DFT results

Within r²SCAN+rVV10, tetragonal P42/nmc Hf0.5Zr0.5O2 with Sc substituting 6.25% of the cation sites and charge-compensating vacancies on 1.56% of the O sites (coherent with the (001) plane of the polar phase at -3% biaxial strain, in its own most stable orientation, one SQS supercell (Hf15Zr15Sc2O63)) is found to have an effective coordination of Sc atoms of 6.4, a mean bond length of scandium atoms of 2.135 angstrom, an effective coordination of Hf atoms of 6.6, a mean bond length of hafnium atoms of 2.121 angstrom, an effective coordination of Zr atoms of 6.8 and a mean bond length of zirconium atoms of 2.143 angstrom.